First-principles data

fluorine-functionalized amorphous Al2O3 at a coverage of 7.2 F/nm², reaction MoO2Cl2 → MoO2Cl* + Cl* at a full inhibitor layer of aniline (bound by aniline → aniline*; 0.9 per nm²), 1.11 nm² cell, gas at 10 Pa | transition-state theory on optB88-vdW//r²SCAN+rVV10 (remark: not checked against measurements; from a constrained structure, not a true saddle; one patch of a glass that a learned potential made; the constraint may raise the top; the slab has a lower form; with estimated vibrations) | Arrhenius activation energy referenced to the adsorbed state at 400 °C: 0.68 eV | common logarithm of the forward reaction rate coefficient (per second, from the adsorbed state) at 400 °C: 8.1 | log10 of forward reaction events per site per second at 400 °C, disregarding the reverse reaction: 1.8
bare W(110), reaction Hf(NMe2)4 → C8H23HfN4* + H* (by C-H scission; Hf(NMe2)4 = tetrakis(dimethylamido)hafnium) at a full inhibitor layer of butyl(dimethylamino)dimethylsilane (bound by SiMe2(nBu)(NMe2) → SiC8H20N* + ½ H2; 2.0 per nm²), 1.48 nm² cell, gas at 10 Pa | transition-state theory on optB88-vdW//r²SCAN+rVV10 (remark: not checked against measurements; an unconfirmed saddle; the inhibitors move aside, over an unknown barrier; with estimated vibrations) | Arrhenius activation energy referenced to the adsorbed state at 250 °C: 1.43 eV | common logarithm of the forward reaction rate coefficient (per second, from the adsorbed state) at 250 °C: -5.2 | log10(k_−1/s⁻¹) for the reverse step at 250 °C: 7.3 | log10 of the reactive sticking coefficient at 250 °C: -13.8
a-HfO2 with an OH site density of 6.7 sites/nm², reaction [C2H5O]* + HfI4 → I* + [C2H5O]HfI3 at a full inhibitor layer of ethanol (bound by EtOH + OH* → C2H5O* + H2O; 5.9 per nm²), 1.19 nm² cell, gas at 10 Pa | transition-state theory on r²SCAN+rVV10 (remark: not checked against measurements; from a constrained structure, not a true saddle; one patch of a glass that a learned potential made; the products lie above the transition state; with estimated vibrations) | Arrhenius activation energy referenced to the adsorbed state at 250 °C: 0.26 eV | log10 of the frequency factor for reaction of the adsorbed molecule in s⁻¹ at 250 °C: 12.0 | common logarithm of the forward reaction rate coefficient (per second, from the adsorbed state) at 250 °C: 9.5 | log10 of the reactive sticking coefficient at 250 °C: -2.7
methylated a-SiO2 (SiOCH model) with 2.8 Si-CH3 and 1.4 OH per nm², reaction C-H* + RuO4 → C-(RuO4·H)* at a full inhibitor layer of acetic acid (bound by AcOH + OH* → C2H3O2* + H2O; 0.7 per nm²), 1.45 nm² cell, gas at 10 Pa | transition-state theory on ωB97M-V//r²SCAN+rVV10 (remark: not checked against measurements; its electronic state is in doubt; one patch of a glass that a learned potential made; the slab may have a lower form; with estimated vibrations) | Arrhenius activation energy referenced to the adsorbed state at 250 °C: 1.26 eV | common logarithm of the forward reaction rate coefficient (per second, from the adsorbed state) at 250 °C: -0.3 | log10(k_−1/s⁻¹) for the reverse step at 250 °C: -13.4 | log10 of forward reaction events per site per second at 250 °C, disregarding the reverse reaction: -6.8
amorphous Si3N4 with 4.3 NH2 and 4.3 NH per nm², carrying the product of N-H* + MoOF4 → N-MoOF3* + HF, reaction MoOF3* + H2 → MoHOF2* + HF, 1.16 nm² cell, gas at 10 Pa | transition-state theory on optB88-vdW//r²SCAN+rVV10 (remark: not checked against measurements; an unconfirmed saddle; its edge-sharing tetrahedra may be unusually reactive; one patch of a glass that a learned potential made; the slab has a lower form; with estimated vibrations) | Arrhenius activation energy referenced to the adsorbed state at 250 °C: 1.60 eV | common logarithm of the forward reaction rate coefficient (per second, from the adsorbed state) at 250 °C: -3.5 | log10(k_−1/s⁻¹) for the reverse step at 250 °C: 7.6 | log10 of the reactive sticking coefficient at 250 °C: -16.4
bare Ru(0001) surface, reaction Ru(EtCp)2 → C14H17Ru* + H* (by C-H scission; Ru(EtCp)2 = bis(ethylcyclopentadienyl)ruthenium) at a full inhibitor layer of benzaldehyde (bound by benzaldehyde → C7H5O* + ½ H2; 2.5 per nm²), less one molecule per cell,, 1.57 nm² cell, gas at 10 Pa | transition-state theory on rev-vdW-DF2//r²SCAN+rVV10 (remark: not checked against measurements; with estimated vibrations) | Arrhenius activation energy referenced to the adsorbed state at 250 °C: 0.42 eV | common logarithm of the forward reaction rate coefficient (per second, from the adsorbed state) at 250 °C: 8.8 | log10(k_−1/s⁻¹) for the reverse step at 250 °C: 8.7 | log10 of the reactive sticking coefficient at 250 °C: -0.6
bare Cu(111) surface, reaction Ru(tmm)(CO)3 → Ru(tmm)(CO)2* + CO* (Ru(tmm)(CO)3 = tricarbonyl(trimethylenemethane)ruthenium) at a full inhibitor layer of butanethiol (bound by BuSH → C4H9S* + ½ H2; 6.1 per nm²), 1.48 nm² cell, gas at 10 Pa | transition-state theory on r²SCAN+rVV10 (remark: not checked against measurements; a structure isn't fully relaxed; a surface atom is drawn up, over an unknown barrier; from a constrained structure, not a true saddle; the inhibitors move aside, over an unknown barrier; with estimated vibrations) | Arrhenius activation energy referenced to the adsorbed state at 250 °C: 4.22 eV | log10 of the frequency factor for reaction of the adsorbed molecule in s⁻¹ at 250 °C: 13.0 | common logarithm of the forward reaction rate coefficient (per second, from the adsorbed state) at 250 °C: -27.6 | log10 of the reactive sticking coefficient at 250 °C: -43.3
m-ZrO2(-111) hydroxylated with 4.5 bridging OH nm⁻², reaction O-H* + Ru(EtCp)2 → O-Ru(EtCp)* + EtCpH (Ru(EtCp)2 = bis(ethylcyclopentadienyl)ruthenium) at a full inhibitor layer of (dimethylamino)trimethylsilane (bound by SiMe3(NMe2) + H* → SiC3H9* + C2H7N; 3.0 per nm²), less one molecule per cell,, 1.33 nm² cell, gas at 10 Pa | transition-state theory on r²SCAN+rVV10 (remark: not checked against measurements; with estimated vibrations) | Arrhenius activation energy referenced to the adsorbed state at 250 °C: 3.11 eV | log10 of the frequency factor for reaction of the adsorbed molecule in s⁻¹ at 250 °C: 12.5 | common logarithm of the forward reaction rate coefficient (per second, from the adsorbed state) at 250 °C: -17.5 | log10(k_−1/s⁻¹) for the reverse step at 250 °C: 7.5 | log10 of the reactive sticking coefficient at 250 °C: -26.7
amorphous WO3 with 4.1 OH per nm² (a model of tungsten's native oxide), reaction O-H* + HfCp2Cl2 → O-Hf(C5H5)2Cl* + HCl (HfCp2Cl2 = dichlorobis(cyclopentadienyl)hafnium), 1.46 nm² cell, gas at 10 Pa | transition-state theory on r²SCAN+rVV10 (remark: this method missed its lab check on sticking probabilities; a lower path may exist; a structure isn't fully relaxed; one patch of a glass that a learned potential made) | Arrhenius activation energy referenced to the adsorbed state at 250 °C: 0.51 eV | log10 of the frequency factor for reaction of the adsorbed molecule in s⁻¹ at 250 °C: 11.7 | common logarithm of the forward reaction rate coefficient (per second, from the adsorbed state) at 250 °C: 6.8 | log10(k_−1/s⁻¹) for the reverse step at 250 °C: 8.1 | log10 of the reactive sticking coefficient at 250 °C: -2.3
bare TiN(100), reaction Ru(dmbd)(CO)3 → Ru(dmbd)(CO)2* + CO* (Ru(dmbd)(CO)3 = tricarbonyl(2,3-dimethylbutadiene)ruthenium) at a full inhibitor layer of butanal (bound by butanal → C4H7O* + ½ H2; 5.6 per nm²), less one molecule per cell,, 1.78 nm² cell, gas at 10 Pa | transition-state theory on rev-vdW-DF2//r²SCAN+rVV10 (remark: not checked against measurements; a higher saddle may lie on the way; a spectator ligand has slipped on or left its metal; from a constrained structure, not a true saddle; its electronic state is in doubt; with estimated vibrations) | Arrhenius activation energy referenced to the adsorbed state at 250 °C: 2.20 eV | common logarithm of the forward reaction rate coefficient (per second, from the adsorbed state) at 250 °C: -9.4 | log10 of forward reaction events per site per second at 250 °C, disregarding the reverse reaction: -20.4
bare Co(0001), reaction Ru(tmm)(CO)3 → C7H5O3Ru* + H* (by C-H scission; Ru(tmm)(CO)3 = tricarbonyl(trimethylenemethane)ruthenium) at a full inhibitor layer of acetylacetone (enol) (bound by Hacac → C5H7O2* + ½ H2; 2.7 per nm²), less one molecule per cell,, 1.47 nm² cell, gas at 10 Pa | transition-state theory on r²SCAN+rVV10 (remark: not checked against measurements; an unconfirmed saddle; the inhibitors move aside, over an unknown barrier; with estimated vibrations) | Arrhenius activation energy referenced to the adsorbed state at 250 °C: 0.64 eV | log10 of the frequency factor for reaction of the adsorbed molecule in s⁻¹ at 250 °C: 12.8 | common logarithm of the forward reaction rate coefficient (per second, from the adsorbed state) at 250 °C: 6.7 | log10 of the reactive sticking coefficient at 250 °C: 0.0
a-Ta2O5 with an OH site density of 4.7 sites/nm², reaction [C4H12NSi]* + Ru(tmm)(CO)3 → [C4H12NSi]Ru(tmm)(CO)2* + CO (Ru(tmm)(CO)3 = tricarbonyl(trimethylenemethane)ruthenium) at a full inhibitor layer of bis(dimethylamino)dimethylsilane (bound by SiMe2(NMe2)2 + H* → SiC4H12N* + C2H7N; 3.1 per nm²), 1.27 nm² cell, gas at 10 Pa | transition-state theory on r²SCAN+rVV10 (remark: not checked against measurements; an unconfirmed saddle; one patch of a glass that a learned potential made; the slab has a lower form; with estimated vibrations) | Arrhenius activation energy referenced to the adsorbed state at 250 °C: 1.76 eV | log10 of the frequency factor for reaction of the adsorbed molecule in s⁻¹ at 250 °C: 12.9 | common logarithm of the forward reaction rate coefficient (per second, from the adsorbed state) at 250 °C: -4.0 | log10(k_−1/s⁻¹) for the reverse step at 250 °C: 7.8 | log10 of the reactive sticking coefficient at 250 °C: -18.4
bare Mo(110) surface, reaction Mo(NMe2)4 → C8H23MoN4* + H* (by C-H scission; Mo(NMe2)4 = tetrakis(dimethylamido)molybdenum) at a full inhibitor layer of butanethiol (bound by BuSH → C4H9S* + ½ H2; 5.9 per nm²), less one molecule per cell,, 1.54 nm² cell, gas at 10 Pa | transition-state theory on r²SCAN+rVV10 (remark: not checked against measurements; a higher saddle may lie on the way; an unconfirmed saddle; its electronic state is in doubt; with estimated vibrations) | Arrhenius activation energy referenced to the adsorbed state at 250 °C: 3.12 eV | log10 of the frequency factor for reaction of the adsorbed molecule in s⁻¹ at 250 °C: 9.4 | common logarithm of the forward reaction rate coefficient (per second, from the adsorbed state) at 250 °C: -20.7
clean (001) surface of C54-type TiSi2, reaction Si(nPr)(OMe)3 → C6H15O3Si* + H* (by C-H scission; Si(nPr)(OMe)3 = trimethoxy(propyl)silane), 1.57 nm² cell, gas at 10 Pa | transition-state theory on optB88-vdW//r²SCAN+rVV10 (remark: r2SCAN+rVV10 missed its lab check on sticking probabilities; a lower, reacted state exists; includes a rearrangement of the surface; the slab has a lower form; with estimated vibrations) | Arrhenius activation energy referenced to the adsorbed state at 250 °C: 1.16 eV | common logarithm of the forward reaction rate coefficient (per second, from the adsorbed state) at 250 °C: 0.8
Cu2O(100) model of the Cu native oxide, with 5.6 bridging OH sites per nm², reaction HfCl4 → HfCl3* + Cl* at a full inhibitor layer of aniline (bound by aniline + OH* → C6H6N* + H2O; 4.2 per nm²), less one molecule per cell,, 1.43 nm² cell, gas at 10 Pa | transition-state theory on rev-vdW-DF2//r²SCAN+rVV10 (remark: not checked against measurements; a lower path may exist; from a constrained structure, not a true saddle; the top may be a constrained point on the way into the layer; with estimated vibrations) | Arrhenius activation energy referenced to the adsorbed state at 250 °C: 0.64 eV | common logarithm of the forward reaction rate coefficient (per second, from the adsorbed state) at 250 °C: 7.3 | log10(k_−1/s⁻¹) for the reverse step at 250 °C: 1.6 | log10 of forward reaction events per site per second at 250 °C, disregarding the reverse reaction: 3.0